Calculated properties

CoCu₂ (110) surface in #225, 3.9 Å film by DFT (PBE) -> surface energy per unit area 1.12 J m⁻²
MgZnO₂ in #12, Cl_O center (next to 3 Mg and 3 Zn), 1 in 16 by DFT-LDA (remark: doubtful: it includes the strain energy of another functional's geometry) -> energy of substitution 4.91 eV
MnCoS₂ (11-20) surface in #166, 6.8 Å film by DFT (PBEsol) (remark: doubtful) -> average nearest-neighbor distance ⟨d_NN⟩ 2.197 Å, film thickness t from the outermost nuclear positions 5.854 Å, closest atom–atom distance 2.169 Å
In3GaSe3S in Cm by HSE06@PBE -> calculated lowest direct bandgap 1.183 eV
Si₆C₅Ge in #8, S_C center (site 3 of 5), 1 in 15 by DFT (PBE) -> mean density of states in a window of roughly ±0.4 eV centred on E_F 0.146 states/eV per atom
WN in P63/mmc, neutral W vacancy (site 1 of 2), 32-atom cell, W-rich by r2SCAN meta-GGA -> E_form -0.55 eV
InGaAl₃B₃N₈ in #6 by DFT (PBEsol) -> low-frequency dielectric constant 14.4
FeCu₃ (110) surface in #123, 7.2 Å film by SevenNet-l3i5 (machine-learned potential) -> surface energy per unit area 1.67 J m⁻²
ZrSnSe₄ in #164, V_Se× center (site 2 of 4), 36-atom cell, from the pure elements by PBE+D3(BJ) -> E_form 3.07 eV
InGaZnO₄ in #160, V_Ga× center, 28-atom cell, from the pure elements by DFT (PBEsol) -> E_form 8.58 eV
RuRhO4 in P21/c, (001) surface, 7.7 Å film by DFT (PBE) -> mean density of states in a window of roughly ±0.2 eV centred on E_F 0.538 states/eV per atom
Al₂SeS in #187, V_Se× center, 32-atom cell, from the pure elements by PBE+D3(BJ) -> E_form 3.06 eV